Calculated properties

compound & space group & system & method & result \\
\hline
Hf4FePt & P4/mcc & Al substituting for Fe, 1 in 4 & DFT (r2SCAN) & substitution energy E$_{sub}$ -0.14 eV \\
CdCl2-type NiO$_{2}$ & - & 2D sheet, 3-layer & r2SCAN+D3(BJ) & energy of cleavage 0.37 J/m² \\